r2SCAN+rVV10 predicts that Pt₂Br₃F₅ (P2/c) has a density of 6.61 g/cm³, an energy above competing phases of 24 meV/atom and a cohesive energy of 3.13 eV/atom.
r2SCAN+U+rVV10 gives (VO)₂(PO₄)₂·H₂O (P1̄) a density of 2.72 g/cm³.
r²SCAN gives ScAlGe₃O₉ (P1̄) a density of 5.24 g/cm³, an energy above competing phases of 57 meV/atom and a cohesive energy of 5.61 eV/atom.
r2SCAN+rVV10 gives Hf₉PdZn₃Pb (P4mm) a density of 12.67 g/cm³, an energy above competing phases of 30 meV/atom, a cohesive energy of 5.45 eV/atom and a states at Fermi level of 0.59 per eV per atom.
r²SCAN gives MgPtAl₂O₆ (R3) a density of 6.45 g/cm³, an energy above competing phases of 51 meV/atom and a cohesive energy of 5.58 eV/atom.
r²SCAN gives KBaGaTeO₆ (F4̄3m) a density of 6.27 g/cm³, an energy above competing phases of 78 meV/atom and a cohesive energy of 4.42 eV/atom.
r²SCAN gives Ta4HgC2PS2 (P-6m2) a density of 10.43 g/cm³, a cohesive energy of 6.50 eV/atom and a states at Fermi level of 0.387 per eV per atom.
r2SCAN+rVV10 predicts that ScInSe₃ (R3m) has a density of 5.27 g/cm³, an energy above competing phases of 53 meV/atom and a cohesive energy of 4.25 eV/atom.
r²SCAN predicts that TlPb₂BiTe₄ (P4/mmm) has a density of 8.10 g/cm³, a cohesive energy of 2.74 eV/atom and a states at Fermi level of 0.183 per eV per atom.
r2SCAN+rVV10 gives AgBSe₂ (I4̄2d) a density of 6.10 g/cm³, an energy above competing phases of 45 meV/atom and a cohesive energy of 3.85 eV/atom.
r2SCAN+rVV10 predicts that Cu₄Al₂₀TeS₃₁ (R3m) has a density of 3.20 g/cm³, an energy above competing phases of 14 meV/atom and a cohesive energy of 4.54 eV/atom.
r²SCAN gives Cu₃VTe₃Se (R3m) a density of 5.90 g/cm³, an energy above competing phases of 2 meV/atom and a cohesive energy of 3.58 eV/atom.
r²SCAN gives LiZr₂N₃ (C2/m) a density of 5.45 g/cm³, an energy above competing phases of 44 meV/atom and a cohesive energy of 6.20 eV/atom.
r²SCAN gives MoO₃ (P2₁3) a density of 3.47 g/cm³, an energy above competing phases of 28 meV/atom and a cohesive energy of 5.58 eV/atom. Experiment gives MoO3 (Pnma) a density of 4.696 g/cm³ (299 K). Experiment gives MoO3 (orthorhombic, Pnma) a cohesive energy of 2136 kJ/mol (atomization energy at 0 K).
r²SCAN predicts that YNi₄In (Cmmm) has a density of 8.09 g/cm³, an energy above competing phases of 54 meV/atom, a cohesive energy of 4.50 eV/atom and a states at Fermi level of 0.63 per eV per atom.
r2SCAN+rVV10 predicts that Er₂CoSbI₂ (P3m1) has a density of 7.26 g/cm³ and an energy above competing phases of 95 meV/atom.
r2SCAN+rVV10 predicts that InSb₂Se₆ (P3̄1m) has a density of 5.85 g/cm³, an energy above competing phases of 57 meV/atom, a cohesive energy of 3.01 eV/atom and a states at Fermi level of 0.40 per eV per atom.
r²SCAN predicts that CaY₆ThC₁₀ (P2/m) has a density of 5.20 g/cm³, an energy above competing phases of 31 meV/atom, a cohesive energy of 6.46 eV/atom and a states at Fermi level of 0.31 per eV per atom.
r²SCAN predicts that wurtsalt ZnZrN₂ has a density of 6.24 g/cm³, an energy above competing phases of -57 meV/atom and a cohesive energy of 5.31 eV/atom.
r²SCAN gives CaGeO₃ wollastonite (P1̄) a density of 3.69 g/cm³, an energy above competing phases of 12 meV/atom and a cohesive energy of 5.42 eV/atom. Experimentally, it has a density of 3.75 g/cm³ (wollastonite type).
r²SCAN predicts that Hf₃Pt₃Sb₄ (I4̄3d) has a density of 12.85 g/cm³ and a cohesive energy of 5.42 eV/atom.
LDA gives HfPt5In (P4/mmm) a density of 17.84 g/cm³, an energy above competing phases of 83 meV/atom and a states at Fermi level of 0.30 per eV per atom.
r2SCAN+rVV10 gives AgAlSeS (P1) a density of 4.53 g/cm³, an energy above competing phases of 8 meV/atom and a cohesive energy of 3.96 eV/atom.
r²SCAN gives CaYSc₂SiAs (P4/nmm) a density of 3.82 g/cm³, an energy above competing phases of 30 meV/atom, a cohesive energy of 4.57 eV/atom and a states at Fermi level of 0.50 per eV per atom.
r²SCAN predicts that Hf₃NiPt₂ (Cmcm) has a density of 15.27 g/cm³, an energy above competing phases of 14 meV/atom, a cohesive energy of 6.82 eV/atom and a states at Fermi level of 0.47 per eV per atom.
r²SCAN predicts that K3Li4Ba4Zn4GaF24 (R3m) has a density of 4.71 g/cm³, an energy above competing phases of 36 meV/atom and a cohesive energy of 4.40 eV/atom.
r²SCAN gives Cu2Sb-type MnAlGe (P4/nmm) a density of 5.76 g/cm³, an energy above competing phases of 20 meV/atom, a cohesive energy of 3.76 eV/atom and a states at Fermi level of 0.31 per eV per atom. Experimentally, MnAlGe (P4/nmm) has a density of 5.65 g/cm³ (tetragonal).
r²SCAN predicts that Zr₁₅Ni₁₆Sn₁₄Sb₂ (Cm) has a density of 7.69 g/cm³, an energy above competing phases of 40 meV/atom, a cohesive energy of 5.18 eV/atom and a states at Fermi level of 0.26 per eV per atom.
r²SCAN gives ordered Mg₀.₆₂₅Hg₀.₃₇₅ (P6₃/mcm) a density of 6.96 g/cm³, an energy above competing phases of -3 meV/atom, a cohesive energy of 1.47 eV/atom and a states at Fermi level of 0.26 per eV per atom.
r²SCAN gives Ti₃W₄C₇ (R3) a density of 11.19 g/cm³, an energy above competing phases of 153 meV/atom, a cohesive energy of 7.48 eV/atom and a states at Fermi level of 0.36 per eV per atom.
r²SCAN gives Ag₂Al₄AsPS₄ (Pmc2₁) a density of 3.60 g/cm³, an energy above competing phases of 35 meV/atom and a cohesive energy of 4.00 eV/atom.
rev-vdW-DF2 predicts that Hf₃BiSe (P4/nmm) has a density of 11.94 g/cm³, an energy above competing phases of 89 meV/atom and a states at Fermi level of 1.04 per eV per atom.